Computed values

| Formula | Symmetry | Case | Method | Remark | Isotropic principal value of the elastic dipole (positive if it expands the crystal) (charge 0) [eV] |
|---|---|---|---|---|---|
| zinc-blende AlAs | F-43m | substitutional vanadium on the Al site, minimum-energy configuration at every charge state | hybrid DFT (HSE06) | not checked against measurements | 1.2 |
| ZnTe | F-43m | Ge on Zn's site, in its lowest form at each charge | hybrid DFT (HSE06) | not checked against measurements | 5.1 |